DFT results

formula  system  method  remark  result
the gas-phase ligand exchange SiF4 + Al(CH3)2Cl → SiClF3 + Al(CH3)2F  -  ωB97X-D3(BJ)  -  singlet TS entropy with respect to the isolated reactants (step 2 of 2, 298 K, 1 bar) -157.5 J/(mol K); zero-point energy contribution to the transition-state enthalpy relative to the separated reactants (singlet pathway, step 2 of 2) 2.2 kJ/mol
gaseous Mo(C4H6)(CO)2  name: (butadiene)dicarbonylmolybdenum  PBE0-D3(BJ)//ωB97X-D3(BJ)  not checked against measurements; a ground state's spin is unsure  adiabatic ionization potential 7.12 eV
amorphous phase of In-Ga-Zn-O with 1:1:2 cation stoichiometry  In atom (bonded to 6 O; 3.91 Å from the defect) at interstitial H (charge -1; as H on metal; nearest metals Zn at 1.6 Å, Zn at 1.9 Å, Zn at 2.6 Å, Ga at 2.8 Å and Zn at 3.2 Å)  DFT (r2SCAN)  such values missed their lab check, which had only other elements; a learned potential made the glass; usually not the lowest form at this charge  ¹¹⁵In NQCC (C_Q) -295 MHz; quadrupolar asymmetry parameter ηQ 0.52
4-layer stack of H-MoTe2 in AbA BcB CaC BcB stacking  stacking sequence read from the bottom up, capital letters denote anions  r2SCAN+rVV10  not checked against measurements  VBM at Γ relative to the vacuum level above -4.978 eV; VBM weight on layer 1 from the bottom 4 %; VBM weight on layer 2 from the bottom 31 %; VBM weight on layer 3 from the bottom 52 %; VBM weight on layer 4 from the bottom 13 %; conduction band minimum at 0.60 of the way along Γ–K relative to the top vacuum level -3.956 eV
hydrogen interstitial (H_i) in a-In-Ga-Zn-O with In:Ga:Zn = 1:2:1  hydroxyl form, q = -1, O bound to Ga/In at 1.88/2.31 Å, next-closest O to H 1.72 Å away  DFT (r2SCAN)  a learned potential made the glass; this method's wavenumbers just missed their lab check  O-H stretching mode frequency (harmonic) 3317 cm⁻¹; length of the O–H bond 0.983 Å; QB(H) 0.61 e
an O vacancy near the interface of amorphous Al2O3 on amorphous InGaZnO4  2.4 Å into the amorphous InGaZnO4 from interface 1, at a site bonded to 2 Ga + 1 Zn  hybrid DFT (HSE06)  one site in one model  net spin polarization N↑ − N↓ in charge state +2 0.00 μB; minimum Zn-Ga distance across the vacancy (q = +2) 3.31 Å
gas-phase reaction GeCl3(hmds) → GeCl3 + hmds  hmds: bis(trimethylsilyl)amido  a collision-limit estimate on r2SCAN-D4//PBE0-D3(BJ)  not checked against measurements  common logarithm of an upper bound on the high-pressure-limit rate constant in s⁻¹ at 200 °C -15.3; common logarithm of an upper bound on the high-pressure-limit rate constant in s⁻¹ at 300 °C -8.9; common logarithm of an upper bound on the high-pressure-limit rate constant in s⁻¹ at 400 °C -4.4
formation of MoO(NH2NH)(OH)Cl2 from MoO2Cl2 and N2H4 via gas-phase addition  -  ωB97X-D3(BJ)  -  H–N distance in the product (broken bond) 3.30 Å; Mayer bond order of the broken H-N bond in the product 0.00; length of the newly formed Mo–N bond in the product 1.97 Å; Mayer's bond order for the new molybdenum-nitrogen bond in the reaction product 1.55; length of the newly formed H–O bond in the product 0.97 Å; Mayer's bond order for the new hydrogen-oxygen bond in the reaction product 0.94
Ga vacancy with added H near the interface of amorphous SiO2 on amorphous InGaZnO4 (model 2)  2.4 Å deep in a-InGaZnO4, measured from interface 1  DFT (r2SCAN)  one site in one model; a metastable level in HSE06; the glass itself may hold the carrier; includes a wider rearrangement of the stack; its depth differs with its charge; the same calculation in HSE06 missed its lab check  (-1/-2) charge transition level above the VBM of amorphous InGaZnO4 0.60 eV
amorphous In-Ga-Zn oxide (In:Ga:Zn = 2:1:2)  O atom (bonded to 2 In and 1 Ga at 1.84 to 2.20 Å), defect-free, quenched sample 3  r2SCAN with semicore states  such values missed their lab check; a learned potential made the glass  ¹⁷O C_Q 5.74 MHz
[TiF(OH)4]− in water  singlet trigonal-bipyramidal complex  ωB97M-V/SMD//B3LYP-D4 with no outer waters  -  WBI of the Ti-F bond 0.59; lowest Ti–OH Wiberg bond index 0.79; maximum Ti–OH Wiberg bond index 0.82
fluorinated rutile-type SnO2(110) with 4.7 F/nm² in on-top sites and 4.7 F/nm² in bridge sites  surface O atom (bonded to 3 Sn; 3.3 Å below the surface's top heavy atom; one of 6 alike)  r2SCAN ΔSCF on r2SCAN+rVV10 geometries  its lab check passed, but had no case like this  O 1s core ionization energy (vacuum-level reference, calibrated using one measured peak) 538.97 eV; O 1s relative binding energy (substrate line set to zero) 0.32 eV; initial-state contribution to the O 1s core-level shift relative to the substrate peak 0.15 eV; final-state relaxation term in BE(O 1s) − BE(substrate O 1s) 0.17 eV